Simulation summary

DFT (r2SCAN) run on AlGa2LaPd (I-4m2) finished: states at the Fermi level = 0.43 per eV per atom
DFT (r2SCAN) run on BaP3Pd5 (Cmcm) finished: states at the Fermi level = 0.40 per eV per atom
DFT (r2SCAN) run on CuInY4 (P21/m) finished: states at the Fermi level = 0.66 per eV per atom
DFT (r2SCAN) run on Hf2Mo3Si4 (P21/c) finished: states at the Fermi level = 0.58 per eV per atom
DFT (r2SCAN) run on Y2AgAl8 (P4/mmm) finished: states at the Fermi level = 0.34 per eV per atom
DFT (r2SCAN) run on InNdNi (P-62m) finished: states at the Fermi level = 0.95 per eV per atom
DFT (r2SCAN) run on FeGa2Sc8 (C2/m) finished: states at the Fermi level = 0.64 per eV per atom
DFT (r2SCAN) run on Au4Ga3Sr2Y (P-4m2) finished: states at the Fermi level = 0.44 per eV per atom